Calculations on Ti2Pt2PbSi (space group P-4m2) with PET-OMAD-S (machine-learned potential) yield an elastic tensor component C44 of 70.57 GPa, a Hill-averaged Poisson ratio of 0.322, a longitudinal sound velocity vl (polycrystalline) of 4.604 km s⁻¹, a transverse sound velocity vt of the polycrystalline aggregate of 2.359 km s⁻¹ and a θD^el of 297.6 K.

With hybrid DFT (HSE06), we obtain for Cd2Mg3ZnTe6 (space group P1) (remark: doubtful: it includes the strain energy of another functional's geometry) an energy of mixing ΔE_mix (reference states: CdZn₂Te₃ and CdMg₂Te₃, both in space group Imm2) of 3.853 meV/atom.

With DFT (PBEsol), we obtain for Sr₄CaCdO₆ (space group #12) a ΔHf of -2.5 eV/atom.

With DFT (PBEsol), we obtain for Sr₂YScAg₂Se₆ (space group #8) a bulk modulus K of 57 GPa.